We ran Boltzmann equation in r2SCAN+U on orthorhombic Ba3CrO6 (Cmc21) and found that its average frequency-normalised phonon broadening at 600 K from r2SCAN+U Boltzmann transport calculations is 38.21 %. We ran Boltzmann equation in r2SCAN+U on Ni2GeO4 (Fd-3m) (temperature: 600) and found that its average frequency-normalised phonon broadening at 600 K from r2SCAN+U Boltzmann transport calculations is 2.20 %.